Simulation summary

Within PBEsol, neutral As_In (site 2 of 4) in ordered InAs₀.₈₇₅Sb₀.₁₂₅ in #146 (supercell of 32 atoms) is found to have a calculated HOMO-LUMO energy gap ΔE_HL of 0.104 eV.
OsRb₂O₂F₄ in #12 was studied in LDA, where its calculated HOMO-LUMO energy gap ΔE_HL equals 1.148 eV.
Neutral Ta_As (5-fold site) in TaAs₂ in #12 (supercell of 36 atoms) was studied in r2SCAN, where its calculated HOMO-LUMO energy gap ΔE_HL equals 0.000 eV.
Si₄CGe₃ in #121 was studied in LDA, where its calculated HOMO-LUMO energy gap ΔE_HL equals 0.163 eV and its calculated max. energy gap near E_F equals 0.240 eV.
Cu2ZnGeTe4 in I-4 was studied in PBE0-1/3+SOC, where its calculated HOMO-LUMO energy gap ΔE_HL equals 1.640 eV.
Mn substituting for Cr in Sc2CrH6 in Fm-3m (1 in 4) was studied in MS0, where its calculated HOMO-LUMO energy gap ΔE_HL equals 0.000 eV.
Sr_Rb in IrK₂RbH₆ in #225 (on 1 of 4 sublattice sites) was studied in DD-RSH-CAM, where its calculated HOMO-LUMO energy gap ΔE_HL equals 0.000 eV.
ordered W₀.₅Mo₀.₅AlN₂ in #156 was studied in HSE06, where its calculated HOMO-LUMO energy gap ΔE_HL equals 0.020 eV.
Within PBEsol, a neutral Se-on-Te antisite (site 2 of 2) in Ge7S3Se2Te2 in Cm (42-atom cell) is found to have a calculated HOMO-LUMO energy gap ΔE_HL of 0.150 eV.
Within HSE06, Re_Co in AlCoMn₂ in #216 (on 1 of 8 sublattice sites) (remark: doubtful: the moment doesn't fit the electron count, so bands are partly filled on this k-mesh) is found to have a calculated HOMO-LUMO energy gap ΔE_HL of 0.000 eV, a total spin magnetic moment of the cell of 62.75 Bohr magnetons and a maximum local spin moment of 3.777 Bohr magnetons.
Within DD-RSH-CAM, In_Si (site 1 of 2) in kyanite (Al₂SiO₅) in #2 (on 1 of 4 sublattice sites) is found to have a calculated HOMO-LUMO energy gap ΔE_HL of 5.179 eV, a total spin magnetic moment of the cell of 1 Bohr magnetons and a maximum local spin moment of 0.573 Bohr magnetons.
Within DSH, neutral v_Au in AuMgF₅ in #2 (supercell of 28 atoms) is found to have a calculated HOMO-LUMO energy gap ΔE_HL of 5.882 eV, a total spin magnetic moment of the cell of 1 Bohr magnetons and a maximum local spin moment of 0.824 Bohr magnetons.